Calculated properties

## Co5Be2P [I4/mmm]
DFT-r2SCAN results
V/N: 9.7 Å³/atom

## NbSBr [#44]
DFT-r2SCAN results
ion-clamped dielectric constant (r²SCAN): 8.41